crystal & symmetry & theory & result \\
\hline
Ta2TiAl9 & Fmmm & optB88-vdW & D(E) averaged from about 0.4 eV below to about 0.4 eV above E$_{F}$ 0.275 states/eV per atom \\
orthorhombic BaCdAu$_{2}$Ag & F222, No. 22 & HISS & computed band gap E$_{g}$ 0.00 eV \\